Simulation summary

At the r2SCAN+rVV10 level, the reaction Hf(MeCp)2Me(OMe) → C14H19HfO* + H* (by C-H scission; Hf(MeCp)2Me(OMe) = methoxo(methyl)bis(methylcyclopentadienyl)hafnium) on H/Ru(0001) (θ = 1 ML, fcc hollows) (in-plane cell area 1.01 nm²) shows a net Bader charge of the reacting C atom at the TS of 0.61 e and a net Bader charge of the reacting H atom at the TS of -0.06 e.